Experiment gives CrGeTe3 (R-3) a band gap of 0.6 eV (indirect, approximate). When chromium germanium telluride (space group R3̄) is calculated with hybrid DFT (HSE06), the computed band gap is 0.8 eV. When As₃Ba₂CuMn₂ (space group P6₃/mmc) is calculated with hybrid DFT (HSE06), the computed band gap is 0.5 eV.